Calculated properties

(001)-oriented CsAuTe$_{2}$Se surface (space group C2/c, #15), film 11.4 angstroms in thickness by GGA-PBEsol → ionization potential 4.7 eV
Ta$_{4}$Pt$_{5}$Zn (space group P4/mmm, #123) by r²SCAN → volume 16 Å³ per atom
Ag$_{4}$Au$_{4}$Al (space group Cm, #8) by SG4 → electronic DOS in a window of about ±0.4 eV centered on the Fermi energy 0.298 states/eV per atom
pyrochlore Ca$_{2}$Ta$_{2}$O$_{7}$, sodium at the calcium position (Na$_{Ca}$), 1 of 8 replaced by r2SCAN+D3(BJ)-ATM → ΔE$_{sub}$ 4.8 eV
Y$_{2}$AuP$_{2}$O (space group C2/m, #12), chlorine at the oxygen position (Cl$_{O}$), 1 of 6 replaced by r²SCAN → ΔE$_{sub}$ 3.5 eV
VNi (space group P4/nmm, #129) by HSE → electronic DOS in a window of about ±0.2 eV centered on the Fermi energy 0.456 states/eV per atom, mean Fermi velocity ⟨v$_{F}$⟩ 4.543 10⁵ m/s
(010)-oriented Ta$_{2}$MoN$_{3}$ surface (space group Pmc2$_{1}$, #26), film 8.9 angstroms in thickness by HSE (remark: doubtful: it includes the strain energy of another functional's geometry) → surface energy σ 3.1 J m-2
TlAgSnFCl5 (space group Imm2) by GGA-PBEsol → average electron effective mass 0.60 m₀
CsRbBi2S4 (space group C2), (100) surface, 19.6 Å film by mBEEF → ionization potential 5.1 eV
(001)-oriented Na$_{2}$CdSiSe$_{4}$ surface (space group I$\bar{4}$2m, #121), film 9.9 angstroms in thickness by HISS (remark: doubtful: it includes the strain energy of another functional's geometry) → surface energy σ 0.8 J m-2
Ti2Si3Nb2C7 (space group Cm), Ta substituting for Nb (site 2 of 2), 1 in 6 by GGA-PBEsol → ΔE$_{sub}$ -0.2 eV
Ta$_{2}$VN$_{3}$ (space group P$\bar{6}$m2, #187) by GGA-PBEsol → unit cell dimension a 2.873 angstrom, unit-cell edge length c 8.369 angstrom
La$_{2}$Rh$_{3}$Ge (space group P6$_{3}$/mmc, #194), antimony at the germanium position (Sb$_{Ge}$), 1 of 6 replaced by GGA-PBEsol → electronic DOS in a window of about ±0.4 eV centered on the Fermi energy 0.667 states/eV per atom
(100)-oriented CsNaSb surface (space group I4/mmm, #139), film 8.2 angstroms in thickness by r²SCAN → surface energy σ 0.4 J m-2
(100)-oriented Rh$_{2}$Pt surface (space group I4/mmm, #139), film 9.5 angstroms in thickness by rev-vdW-DF2 → work function 5.1 eV
(100)-oriented LaNiGe$_{3}$ surface (space group I4mm, #107), film 4.4 angstroms in thickness by GGA-PBEsol → surface energy σ 1.0 J m-2